compound & symmetry & measured & method & bulk modulus [GPa] \\
\hline
Cu$_3$InO$_6$ & C2/m & - & r2SCAN & 86 \\
Sr$_2$Zr$_7$O$_{16}$ & R-3 & - & r2SCAN & 187 \\
ZrNiGa & P-62m & - & r2SCAN & 154 \\
La4Zn2O & Fd-3m & - & r2SCAN & 56 \\
tau7-Fe$_2$Al$_3$Si$_3$ & - & - & r2SCAN & 157 \\
HgBeS$_2$ & I-42d & - & r2SCAN+rVV10 & 79 \\
NdRe$_2$Si$_2$B & P4/mmm & - & r2SCAN & 187 \\
YGe$_3$ & Cmcm & - & PBEsol & 83 \\
TmPt3 & Pm-3m & - & r2SCAN & 200 \\
Bi$_2$Sn$_4$Se$_7$ & C2/m & - & r2SCAN+rVV10 & 38 \\
Ca$_2$Sn$_3$O$_8$ & C2/m & - & r2SCAN & 122 \\
Sc$_8$ZrTi$_9$B$_{36}$ & R-3m & - & r2SCAN & 229 \\
BaV$_{10}$O$_{17}$ & C2/c & - & r2SCAN+U & 176 \\
VS$_2$I$_2$ & P-1 & - & r2SCAN & 13 \\
PbNi7Ge12O32 & Cm & - & r2SCAN+U & 151 \\
Fe$_7$Co$_4$Ga & P4/mmm & - & r2SCAN & 190 \\
NiCo8Rh15S32 & R-3m & - & r2SCAN & 104 \\
SnS2 & Fd-3m & SnS2 (P-3m1): bulk modulus = 27.9 GPa & r2SCAN & 45 \\
AcAg & Pm-3m & - & r2SCAN & 48 \\
NdTaO4 & C2/c & - & r2SCAN & 150 \\
Sc$_6$Ir$_2$O & P2$_1$/c & - & r2SCAN & 96 \\
Dy2Cd7 & P-3m1 & - & r2SCAN & 64 \\
CaTi4N6 & C2/m & - & r2SCAN & 175 \\
TiMnBe$_4$ & F-43m & - & r2SCAN & 127 \\
SrAl$_2$Sb$_2$O$_7$ & R-3 & - & r2SCAN+rVV10 & 69 \\
Cd2TeS & R3m & - & r2SCAN+rVV10 & 50 \\
Ag$_2$HgGeS$_4$ & Pc & - & r2SCAN+rVV10 & 59 \\
CoIr2Te6 & C2/m & - & r2SCAN & 48 \\
elpasolite cesium lithium yttrium chloride & Fm-3m & - & r2SCAN & 23 \\
PbSc3Te2 & Immm & - & r2SCAN+rVV10 & 67 \\
TcBe16Sn8Ge7As32 & P-4 & - & r2SCAN & 72 \\
CuMnZrS4 & Imma & - & r2SCAN & 82 \\